DFT results

1. trigonal RuBiCaO<sub>6</sub> in #163: r2SCAN+SOC orbital magnetic moment of ruthenium with spins along [0.09 0 1] -0.019 Bohr magnetons, orbital magnetic moment of oxygen with spins along [0.09 0 1] 0.002 Bohr magnetons, orbital magnetic moment of ruthenium with spins along [120] -0.014 Bohr magnetons, orbital magnetic moment of oxygen with spins along [120] 0.002 Bohr magnetons
2. tetragonal Fe<sub>2</sub>WV in #123: r2SCAN+SOC local orbital moment on V for spin quantisation along the c axis -0.012 Bohr magnetons, local orbital moment on W for spin quantisation along the c axis 0.074 Bohr magnetons, orbital moment μ<sub>L</sub> of V for spins parallel to the a axis -0.045 Bohr magnetons, orbital moment μ<sub>L</sub> of W for spins parallel to the a axis 0.084 Bohr magnetons
3. monoclinic TaMnMg<sub>2</sub>N<sub>4</sub> in #10: r2SCAN+SOC orbital magnetic moment of manganese with spins along [302] -0.014 Bohr magnetons, m<sub>orb</sub>(Mn) for M ∥ b -0.013 Bohr magnetons
4. orthorhombic CoFe<sub>2</sub>Zr<sub>3</sub> in #65: r2SCAN+SOC local orbital moment on Fe for spin quantisation along the c axis 0.036 Bohr magnetons, orbital moment μ<sub>L</sub> of Fe for spins parallel to the a axis 0.035 Bohr magnetons
5. tetragonal Ni<sub>6</sub>FeMn in #123: r2SCAN+SOC local orbital moment on Mn for spin quantisation along the c axis 0.013 Bohr magnetons, local orbital moment on Fe for spin quantisation along the c axis 0.050 Bohr magnetons, orbital moment μ<sub>L</sub> of Mn for spins parallel to the a axis 0.014 Bohr magnetons, orbital moment μ<sub>L</sub> of Fe for spins parallel to the a axis 0.048 Bohr magnetons
6. tetragonal Zn<sub>2</sub>Pt<sub>9</sub>Co in #123: r2SCAN+SOC local orbital moment on Co for spin quantisation along the c axis 0.035 Bohr magnetons, orbital moment μ<sub>L</sub> of Co for spins parallel to the a axis 0.038 Bohr magnetons
7. G-phase Ni<sub>16</sub>Mn<sub>6</sub>Si<sub>7</sub>: r2SCAN+SOC local orbital moment on Mn for spin quantisation along the c axis 0.014 Bohr magnetons, orbital moment μ<sub>L</sub> of Mn for spins parallel to the a axis 0.014 Bohr magnetons
8. Cu3Mn3Te8 in R-3m: r2SCAN+SOC local orbital moment on Mn for spin quantisation along the c axis 0.049 Bohr magnetons
9. MgCoGe in P4/nmm: r2SCAN+SOC local orbital moment on Co for spin quantisation along the c axis 0.031 Bohr magnetons, orbital moment μ<sub>L</sub> of Co for spins parallel to the a axis 0.028 Bohr magnetons
10. monoclinic IrCu<sub>2</sub>Na<sub>3</sub>O<sub>6</sub> in #12: r2SCAN+SOC orbital magnetic moment of copper with spins along [1 0.58 0.74] 0.019 Bohr magnetons, orbital magnetic moment of iridium with spins along [1 0.58 0.74] 0.188 Bohr magnetons, orbital magnetic moment of copper with spins along [−0.69 0.09 1] 0.079 Bohr magnetons, orbital magnetic moment of iridium with spins along [−0.69 0.09 1] 0.157 Bohr magnetons
11. CrMn2Fe5 in I4/mmm: r2SCAN+SOC local orbital moment on Cr for spin quantisation along the c axis -0.017 Bohr magnetons, local orbital moment on Mn for spin quantisation along the c axis 0.009 Bohr magnetons, orbital moment μ<sub>L</sub> of Cr for spins parallel to the a axis -0.018 Bohr magnetons, orbital moment μ<sub>L</sub> of Mn for spins parallel to the a axis 0.006 Bohr magnetons
12. CaMnPH in P4/nmm: r2SCAN+SOC local orbital moment on Mn for spin quantisation along the c axis 0.008 Bohr magnetons, orbital moment μ<sub>L</sub> of Mn for spins parallel to the a axis 0.008 Bohr magnetons
13. MnPd2Cu in P4/mmm: r2SCAN+SOC local orbital moment on Mn for spin quantisation along the c axis 0.012 Bohr magnetons, orbital moment μ<sub>L</sub> of Mn for spins parallel to the a axis 0.011 Bohr magnetons, orbital moment μ<sub>L</sub> of Pd for spins parallel to the a axis 0.009 Bohr magnetons
14. FeNiIr2 in I-4m2: r2SCAN+SOC local orbital moment on Fe for spin quantisation along the c axis 0.095 Bohr magnetons, local orbital moment on Ni for spin quantisation along the c axis 0.016 Bohr magnetons, orbital moment μ<sub>L</sub> of Fe for spins parallel to the a axis 0.096 Bohr magnetons, orbital moment μ<sub>L</sub> of Ni for spins parallel to the a axis 0.018 Bohr magnetons
15. rhombohedral CoFe<sub>3</sub>La<sub>2</sub> in #166: r2SCAN+SOC local orbital moment on La for spin quantisation along the c axis -0.014 Bohr magnetons, local orbital moment on Fe for spin quantisation along the c axis 0.051 Bohr magnetons, orbital moment μ<sub>L</sub> of La for spins parallel to the a axis -0.016 Bohr magnetons, orbital moment μ<sub>L</sub> of Fe for spins parallel to the a axis 0.046 Bohr magnetons
16. hexagonal Y166 in #191: r2SCAN+SOC local orbital moment on Y for spin quantisation along the c axis 0.004 Bohr magnetons, local orbital moment on Mn for spin quantisation along the c axis 0.016 Bohr magnetons, orbital moment μ<sub>L</sub> of Y for spins parallel to the a axis -0.017 Bohr magnetons, orbital moment μ<sub>L</sub> of Mn for spins parallel to the a axis 0.022 Bohr magnetons
17. tetragonal Ag<sub>2</sub>Pd<sub>5</sub>Fe in #139: r2SCAN+SOC local orbital moment on Fe for spin quantisation along the c axis 0.055 Bohr magnetons, orbital moment μ<sub>L</sub> of Fe for spins parallel to the a axis 0.064 Bohr magnetons
18. V2CoPd6 in Fmmm: r2SCAN+SOC local orbital moment on V for spin quantisation along the c axis 0.017 Bohr magnetons, orbital moment μ<sub>L</sub> of V for spins parallel to the a axis 0.016 Bohr magnetons, orbital moment μ<sub>L</sub> of Co for spins parallel to the a axis 0.069 Bohr magnetons
19. rhombohedral ZnRu<sub>3</sub>Y<sub>2</sub> in #166: r2SCAN+SOC local orbital moment on Ru for spin quantisation along the c axis 0.034 Bohr magnetons, orbital moment μ<sub>L</sub> of Y for spins parallel to the a axis -0.005 Bohr magnetons, orbital moment μ<sub>L</sub> of Ru for spins parallel to the a axis 0.040 Bohr magnetons
20. cubic CoFeHfSc in #216: r2SCAN+SOC orbital moment μ<sub>L</sub> of Fe for spins parallel to the a axis 0.019 Bohr magnetons
21. MgTcF6 in P-31c: r2SCAN+SOC local orbital moment on Tc for spin quantisation along the c axis -0.054 Bohr magnetons, local orbital moment on F for spin quantisation along the c axis 0.003 Bohr magnetons, orbital magnetic moment of technetium with spins along [1 −1 0] -0.056 Bohr magnetons, orbital magnetic moment of fluorine with spins along [1 −1 0] 0.003 Bohr magnetons
22. monoclinic Ru<sub>2</sub>Fe<sub>2</sub>Sr<sub>8</sub>O<sub>13</sub> in #12: r2SCAN+SOC m<sub>orb</sub>(Fe) for M ∥ b 0.021 Bohr magnetons, m<sub>orb</sub>(Ru) for M ∥ b 0.130 Bohr magnetons, orbital magnetic moment of iron with spins along [1 0 −0.82] 0.019 Bohr magnetons, orbital magnetic moment of ruthenium with spins along [1 0 −0.82] 0.024 Bohr magnetons
23. Hf2MnCo6 in Fmmm: r2SCAN+SOC local orbital moment on Mn for spin quantisation along the c axis 0.017 Bohr magnetons, orbital moment μ<sub>L</sub> of Hf for spins parallel to the a axis -0.038 Bohr magnetons, orbital moment μ<sub>L</sub> of Mn for spins parallel to the a axis 0.023 Bohr magnetons
24. orthorhombic AlRh<sub>4</sub>Fe<sub>3</sub> in #47: r2SCAN+SOC local orbital moment on Al for spin quantisation along the c axis 0.000 Bohr magnetons, orbital moment μ<sub>L</sub> of Al for spins parallel to the a axis -0.002 Bohr magnetons